CCl4 in I-42m by HSE06+BSE -> binding energy of the first direct exciton 3.071 eV, RI at 589 nm (incl. excitons) 1.695
Ta2O5 (tantalum(V) oxide) in Cmmm by WC -> computed bandgap energy 2.2 eV; vs experimental value: Ta2O5 (phase not stated): band gap = 4.0 eV (n-type)
Ba4Hf3TiO12 in Amm2 by MACE-MPA-0 (machine-learned potential) -> bulk modulus K 145 GPa
Ga3NPSb in P3m1 by DFT (r2SCAN) -> DOS near E_F (about ±0.2 eV) 0.146 states/eV per atom
Rb2K3NaO2Te in Pmm2 by SevenNet-0 (machine-learned potential) -> min. optical phonon freq. at Γ (imag. as negative) 49.49 cm-1
Cd2BeZnS3Se in Pm by DFT (LDA) -> CBM effective mass 0.15 m_e
BeCdSeTe in Cc by SevenNet-0 (machine-learned potential) -> average volume per atom 26 Å3/atom
Ca3Ag2Ga in P4/mmm by hybrid DFT (HSE06) -> DOS near E_F (about ±0.2 eV) 0.568 states/eV per atom